Calculated properties

compound & symmetry & system & functional & remark & result \\
\hline
gas-phase dissociation As(NH2)(OtBu)2 → As(NH2)(OtBu) + OtBu & - & - & ωB97M-V//ωB97X-D3(BJ) & not checked against measurements & bond dissociation energy (BDE) at 0 K 3.28 eV \\
otherwise chlorine-saturated 2×1 germanium (001) surface & - & band of the antisymmetric deformation of SiH3 bonded to Ge (2 modes per cell) at the reacting site after the step SiH4(g) → SiH3* + H* (at the two atoms of one dimer (bare Ge and bare Ge)), cell area 2.6 nm² & DFT (PBEsol) & not checked against measurements; the product may have lower forms; rough, from few k-points & infrared intensity per cell, sum of the two in-plane polarizations 120 km/mol \\
beta-gallium oxide & - & Hg dopant on a Ga site, charge 0, spin 1/2, on the Ga site with 6 O at a mean 2.00 Å, about C1 symmetry, nucleus: Ga with 4 O at 1.83 to 1.85 Å, 3.32 Å from the atom with the most spin & DD-PBE0 on HSE06 geometries & the isotropic part lacks core polarization & A_iso(⁶⁹Ga) -28.5 MHz; dipolar hyperfine coupling T(⁶⁹Ga) (A∥ = A_iso + 2T) 1.54 MHz \\
bare monoclinic ZrO2(-111) & - & Cl atom (bonded to 2 Zr of the surface) of the adsorbed product of the step TiCl3* → TiCl2* + Cl* (earlier: TiCl4 dissociates at its bond to Cl), coverage 0.75 per nm² & r²SCAN on r²SCAN+rVV10 geometries & the product may have lower forms & atoms-in-molecules (AIM) charge on Cl in the ground state -0.70 e; q_Bader(Cl) with the core hole (hole charge included) 0.03 e; number of electrons gained by the adsorbate on core-hole formation from Bader analysis, which overestimates the charge transfer 0.20 \\
reaction Rh(C2H4)2(Cp)* → Rh(C2H4)(Cp)* + C2H4* on Rh(211) precovered with 1.7 (Cp) per nm² & - & surface cell area 1.78 nm² & rev-vdW-DF2 & this method missed its lab check on clean surfaces' barriers; the layer rearranges into a higher form than its reference, and a lower one may exist; the search may have missed a lower arrangement of the layer & TS energy vs. gas-phase reactant -2.66 eV \\
5-ML MoS₂ with AbA/CaC/AcA/CbC/BcB interlayer registry & - & stacking notation starts at the bottom, capitals mark anions & rev-vdW-DF2 & not checked against measurements; this method probably binds layers somewhat too strongly & binding energy per interface between layers 22.71 meV/Å² \\
alpha-quartz silica & P3₂21, no. 154 & Al dopant on a Si site adjacent to a Na interstitial defect, charge +1, spin 1/2, about C1 symmetry, nucleus: O with 2 Si at 1.60 to 1.63 Å, 2.57 Å from the atom with the most spin & HSE06 hybrid DFT & HSE06, which gave the structure, may spread the hole too far & p-projected spin magnetization within the atom's PAW sphere 0.055 electrons \\
indium arsenide & F-43m, no. 216 & (111)[11-2] shear at a constant hydrostatic pressure of 4 GPa, other stress components relaxed, stress and strain relative to the hydrostatic state & HSE06 on r²SCAN geometries & not checked against measurements & τ_ideal (est. at r2SCAN γ_peak) 3.43 GPa \\
pristine Pt(111) & - & O atom (bonded to H and C; donating an H bond to O) of intact adsorbed hexafluoroacetylacetone (enol), at a coverage of 0.94/nm² & r²SCAN+rVV10 & - & length of the O–H bond 1.00 angstrom; length of the O–C bond 1.34 angstrom; H-bond distance between its own H and the accepting O atom 1.65 angstrom; Δz above the uppermost heavy atom of the adsorbate-free surface 2.7 angstrom \\
dissociation of adsorbed Ta(CH₃)₃Cl₂ into adsorbed Ta(CH₃)₃Cl and adsorbed Cl on the Si-terminated (10-12) surface of TaSi₂ precovered with 7.9 Cl per nm² & - & surface cell area 1.53 nm² & RPBE//rev-vdW-DF2 & the surface itself rearranges; the layer rearranges into a lower form than its reference; the layer has a lower arrangement that the search missed; counts from the reactant's rearranged layer; the top may be too high, as its layer is in a higher form than the reactant's; may include a further rebuilding of the surface; no saddle was found on the path; the reactant is unbound in this method, so this means little & proposed-path barrier height above the adsorbed initial state 1.86 eV \\
single Sn adatom at an A step (with a square microfacet) of Ag(111) & - & - & transition-state theory on RPBE with r²SCAN+rVV10's prefactor & the same calculation in r2SCAN+rVV10 missed its lab check on barriers & Γ_edge per path for hops along the step foot at 25 °C 5e+07 s⁻¹; Γ_edge per path for hops along the step foot at 100 °C 4.3e+08 s⁻¹; Γ_edge per path for hops along the step foot at 250 °C 4.9e+09 s⁻¹; Γ_edge per path for hops along the step foot at 400 °C 1.9e+10 s⁻¹ \\
amorphous oxide with a metal composition of In:Ga:Zn = 2:1:2 & - & O atom (bonded to 2 In and 1 Zn at 1.93 to 2.19 Å), defect-free, melt-quenched sample 5 & r²SCAN with semicore states & such values missed their lab check; a learned potential made the glass & NQCC C_Q for ¹⁷O 5.43 MHz \\
calcium fluoride & Fm-3m, no. 225 & H interstitial defect adjacent to a H interstitial defect, charge 0, D3d symmetry, local vibrational mode: the 3rd highest of 3, mainly a rattling of the whole H2 molecule & RPBE at r²SCAN's lattice & - & mode frequency (harmonic) 606 cm-1 \\
α-Al2O3 & R-3c & Be on Al's site, charge 0, spin 1/2, about C1 symmetry & PBEsol on HSE06 geometries & - & total spin-up minus spin-down population of the Al atoms -0.01 electrons; total spin-up minus spin-down population of the Be atoms 0.00 electrons; total spin-up minus spin-down population of the O atoms 1.01 electrons \\
2×1-reconstructed Si(100) slab with both atoms of every dimer singly F-terminated & - & C atom (in C2H6N; bonded to 3 H and N; one of 2 alike) of reacted Sn(NMe2)4 (split into C6H18FN3Sn (with F from the slab, with no bond to the surface) and C2H6N (on Si)), at a coverage of 0.85/nm² & r²SCAN ΔSCF on r²SCAN+rVV10 geometries & its lab check passed, but had no case like this; other products may be lower & C 1s core-level binding energy (CLBE, from the surface's pre-adsorption vacuum level, aligned to one measured peak) 291.14 eV \\
freestanding (001)-oriented HfO₂ thin film 6 cation layers thick, cut from the ferroelectric orthorhombic Pca2_1 phase & - & bulk P ∥ c, 1×2 cell, 1 × [F⁻(ads) on the +P face, substitutional F_O on the −P face] per 52 Å² cell & HSE06 on r²SCAN+rVV10 geometries & not checked against measurements; the k-mesh can miss a band edge & electron affinity χ of the negatively poled surface 3.16 eV \\
wurtzite AlN & P63mc & Cr on Al's site, charge -2, spin 5/2, about C3v symmetry, nucleus: Al with 4 N at 1.82 to 1.92 Å, 3.0 Å from the atom with the most spin, mean of 3 alike & PBEsol on HSE06 geometries & - & ²⁷Al nuclear quadrupole coupling constant (NQCC) -6.19 MHz; Voronoi atomic spin population ρ 0.032 electrons \\
amorphous oxide with a metal composition of In:Ga:Zn = 1:2:1 & - & O atom (bonded to 1 In, 1 Ga and 1 Zn; 3.44 Å from the defect) at an O vacancy with one H 3.5 Å away (charge -1; as H on metal; the missing O was bonded to 1 In and 2 Ga; the metals nearest to the vacant site are In at 1.5 Å, Ga at 1.7 Å, In at 2.6 Å, Ga at 2.9 Å and Ga at 3.2 Å) & HSE06 on r²SCAN geometries & such values missed their lab check; a learned potential made the glass; metals trap two of the electrons, and in HSE06 such forms are almost never as stable as charge +1 & NQCC C_Q for ¹⁷O 5.08 MHz \\
initially bare bixbyite Y₂O₃(111) after replacing 9.3 O per nm² with S & - & reaction O(surface) + 1/2 S2(g) → S(surface) + 1/2 O2(g), 1.94 nm² surface cell & HSE06//r²SCAN+rVV10 & not checked against measurements; a rebuilt layer, which a real surface needn't reach & average reaction energy from zero to this coverage 1.80 eV \\
gaseous SiH2I2 & - & name: diiodosilane & binary-encounter-Bethe (BEB) theory on G0W0 levels//ωB97X-D3(BJ) & this method missed its lab check & total electron ionization (EI) cross-section maximum 15.1 Å² \\
non-crystalline InGaZnO₄ formed by cooling at 3 kelvin per picosecond & - & Zn atom (neighbours O at 1.96, 2.00, 2.06 and 2.22 Å; H at 1.74 Å; nearest metal In at 2.86 Å; 1.74 Å from the defect) at an O vacancy with one H 2.4 Å away (charge -1; as H on metal; the missing O was bonded to 2 Ga and 1 Zn; the metals nearest to the vacant site are Zn at 1.4 Å, Ga at 1.4 Å, Ga at 2.0 Å, Zn at 3.4 Å and Zn at 3.7 Å) & LAK on r²SCAN geometries & such values missed their lab check; a learned potential made the glass; it may ionize in a larger cell; metals trap two of the electrons, and in HSE06 such forms are almost never as stable as charge +1 & nuclear quadrupole coupling constant C_Q of ⁶⁷Zn 32.9 MHz; EFG asymmetry parameter η 0.15 \\
the gas-phase ligand exchange WBr5 + SiH3N(CH3)2 → W(N(CH3)2)Br4 + SiH3Br & - & - & ωB97X-D3(BJ) & - & entropy of reaction at 298 K and 1 bar -7.2 J/(mol K); zero-point energy correction to the reaction enthalpy -0.1 kJ/mol \\
zinc-blende GaP & F-43m & Cl on P's site, neutral, Cl relaxed off the site & PBEsol (partly with r²SCAN force constants) + T-matrix and Boltzmann transport & the same calculation in r2SCAN missed its lab check; rough, as it's largely extrapolated to long waves; rough, as an atom is too loosely held to be harmonic & phonon thermal conductivity at 300 K and a defect density of 1 × 10²¹ cm⁻³ 8.24 W m⁻¹ K⁻¹ \\
Ir(MeCp)(cod) adsorbed on Ir(111) precovered with 3.7 NH per nm² & - & 1.61 nm² cell, cod: 1,5-cyclooctadiene & rev-vdW-DF2 & the layer has a lower arrangement that the search missed; the search may have missed a lower arrangement of the layer & q_Bader(ads) 0.01 e; Δφ on adsorption -0.22 eV; maximum harmonic vibrational wavenumber of the adsorbate 3147 cm-1 \\